## hexagonal N1 Nb1 (P6̄m2, No. 187), interstitial fluorine (Fᵢ) diffusion, along the fastest direction [001], p(F₂) = 1 bar, assuming a dilute solution and no compound formation
RPBE + harmonic transition-state theory on rescaled r2SCAN geometries and vibrations results
remark: not checked against measurements
log10 of the permeability in atoms/(m s) (100 °C): -35.2
log10 of the permeability in atoms/(m s) (400 °C): -11.6
log10 of the permeability in atoms/(m s) (800 °C): -0.6

## amorphous In-Ga-Zn oxide (In:Ga:Zn = 1:3:6), Ga atom (neighbours O at 1.82, 1.84, 1.85 and 1.88 Å; nearest metal Zn at 2.84 Å; 3.35 Å from the defect) at an O vacancy (charge +2; the missing O was bonded to 1 Ga and 3 Zn; nearest metals Zn at 2.2 Å, Ga at 2.3 Å, Zn at 2.5 Å, Zn at 2.6 Å and Ga at 3.1 Å)
DFT-r2SCAN results
remark: not checked against measurements; a learned potential made the glass; includes a lasting rearrangement of the glass; without the cell's charged background, about 0.2 eV higher per unit of positive charge; with the core hole its sign may differ
initial-state Ga 1s binding-energy shift (relative to its element's mean in the defect-free film): -0.13 eV
initial-state Ga 1s binding-energy shift (relative to the same atom without the defect): -0.32 eV

## amorphous multicomponent oxide with In, Ga and Zn cations in a mole ratio of 4:1:1, O atom (bonded to 3 In and 1 Ga at 1.93 to 2.24 Å), defect-free, melt-quenched sample 5
LAK on r2SCAN geometries results
remark: such values missed their lab check; a learned potential made the glass; the sign means little, as η is near 1
quadrupole coupling C_Q of ¹⁷O: 1.77 MHz

## hydrogen-free silicon oxycarbide glass with 9 atomic percent carbon (simulated as Si₄₂C₁₀O₆₄), reaction Si-O + HBr → Si-Br + H-O of one molecule with one Si-O bond, for one 1.68 Å Si–O bond selected for low transition-state energy, attacked Si coordinated by 3 O and 1 C, leaving O by 2 Si, Si–O–Si angle 125°
r2SCAN on r2SCAN+rVV10 geometries results
remark: not checked against measurements; the glass is a bond-switching model
energy of the molecule beside the bond before it reacts (relative to the free gas and the empty glass): -0.20 eV

## e⁻ + ZrCl₃(bis(trimethylsilyl)amide) → ZrCl₃ + rearranged bis(trimethylsilyl)amide⁺ + 2 e⁻ in the gas phase, hmds: bis(trimethylsilyl)amido
ωB97M-V//ωB97X-D3(BJ) results
remark: not checked against measurements
thermochemical threshold energy at 0 K: 10.20 eV

## cation-codoped polar orthorhombic ZrO₂ containing Mg (6.25% of cation sites) and W (6.25% of cation sites), at zero stress, single quasirandom Zr₂₈Mg₂W₂O₆₄ supercell without domain walls, tensor axes: 1 long axis, 3 along P (P = 0 in fluorite)
DFT-HSE06 results
remark: not checked against measurements
piezoelectric constant e33: -1.86 C/m²
piezoelectric constant e31: -3.25 C/m²
piezoelectric constant e32: -2.15 C/m²
piezoelectric constant e15: -0.49 C/m²
piezoelectric constant e24: 0.58 C/m²

## amorphous In2O3, O atom (bonded to 4 In at 2.11 to 2.16 Å), defect-free, quenched sample 6
LAK on r2SCAN geometries results
remark: such values missed their lab check; a learned potential made the glass
quadrupole coupling C_Q of ¹⁷O: 3.15 MHz

## amorphous multicomponent oxide with In, Ga and Zn cations in a mole ratio of 3:2:1, O atom (bonded to 3 In and 1 Zn; 2.98 Å from the defect) at an O vacancy (charge +2; the missing O was bonded to 1 In and 2 Ga; nearest metals Ga at 1.7 Å, In at 2.3 Å, Ga at 2.9 Å, Ga at 3.0 Å and In at 3.5 Å)
HSE06 on r2SCAN geometries results
remark: such values missed their lab check; a learned potential made the glass; the sign means little, as η is near 1
quadrupole coupling C_Q of ¹⁷O: -2.08 MHz

## ZrSiO4 (I41/amd), vacancy of O next to a vacancy of O, charge -2
DFT-r2SCAN results
remark: such values missed their lab check, which had only other elements
initial-state Zr 3d binding-energy shift from the perfect crystal (one atom 1.3 Å from the defect's centre): -2.21 eV
initial-state Zr 3d binding-energy shift from the perfect crystal (one atom 2.9 Å from the defect's centre): -0.56 eV
initial-state Zr 3d binding-energy shift from the perfect crystal (one atom 3.5 Å from the defect's centre): -1.41 eV

## α-cristobalite SiO2(101) with 4.9 single silanols per nm², reaction O-Si(OEt)3* + H2 → O-SiH(OEt)2* + EtOH (co-reactant's ligand exchange; following O-H* + Si(OEt)4 → O-Si(OEt)3* + EtOH; the grafted Si is bonded to one O of the surface), 1.63 nm² cell
HSE06-D3(BJ)//r2SCAN+rVV10 results
remark: not checked against measurements
adsorption energy before reaction (negative if bound): -0.07 eV
reaction energy (from the separated reactants to the separated products): 1.20 eV
reaction energy (from the separated reactants to the adsorbed products, before desorption): 0.68 eV
desorption energy of the gaseous product: 0.52 eV

## reactant complex for gas-phase oxidative addition of PH₃ to RhH(CO)₃ to give RhH₂(PH₂)(CO)₃, singlet state
PBE0-D3(BJ)//ωB97X-D3(BJ) results
remark: not checked against measurements
enthalpy at 298 K relative to the separated reactants: -81.8 kJ/mol

## diamond (C), aluminum–oxygen defect pair (Al_C–O_C), charge -2, spin 1/2, about C1 symmetry, nucleus: O with 1 C at 1.29 Å and 1 Al at 1.64 Å, part of the defect, 1.88 Å from the atom with the most spin
DFT-HSE06 results
net p spin on the atom (in its PAW sphere): 0.073 electrons

## a single Co adatom on Nb(100)
DFT-PBEsol results
remark: the same calculation in r2SCAN+rVV10 missed its lab check on barriers
hopping diffusion barrier in the easiest direction: 0.989 eV
barrier for exchange with a surface atom: 1.289 eV

## hexagonal B2 Hf1 (P6/mmm, No. 191), substitutional manganese on the hafnium site (Mn_Hf), chemical potentials bounded by the elemental phases or spontaneous vacancy formation, competing compounds not considered
RPBE on r2SCAN geometries results
remark: not checked against measurements; may not be converged with the cell's size
solution energy (Hf-rich, Mn from bulk Mn): 2.97 eV
solution energy (B-rich, Mn from bulk Mn): 0.04 eV

## a-In-Zn-O (cation ratio In:Zn = 1:3), O atom (bonded to 2 In and 2 Zn; 2.78 Å from the defect) at an O vacancy holding one H (charge -1; as H on metal; the missing O was bonded to 1 In and 3 Zn; nearest metals Zn at 1.3 Å, In at 2.0 Å, Zn at 2.1 Å, Zn at 2.3 Å and Zn at 3.1 Å)
LAK on r2SCAN geometries results
remark: such values missed their lab check; a learned potential made the glass; it may ionize in a larger cell; metals trap two of the electrons, and in HSE06 such forms are almost never as stable as charge +1
quadrupole coupling C_Q of ¹⁷O: 1.62 MHz

## hexagonal B2 Nb1 (P6/mmm, No. 191), interstitial tantalum (Taᵢ) diffusion
RPBE on r2SCAN geometries results
remark: not checked against measurements
migration barrier (within the (001) plane): 1.21 eV
upper bound on the migration barrier (in all three dimensions): 2.26 eV
solution energy at the highest saddle (against bulk Ta): 12.10 eV